crystal & method & single-crystal elastic constant C33 [GPa] & single-crystal elastic constant C44 [GPa] & single-crystal elastic constant C66 [GPa] \\
\hline
chalcopyrite copper indium ditelluride & r2SCAN+rVV10 & 69.4 & 29.9 & 30.3 \\
monazite neodymium orthophosphate & DFT-LDA & 229 & 60.3 & 55.6 \\
MAX-phase chromium aluminium carbide & DFT (r2SCAN) & 347 & 130 & 141 \\
scheelite-type zirconium orthogermanate & DFT (PBE) & 276 & 65.0 & 92.4 \\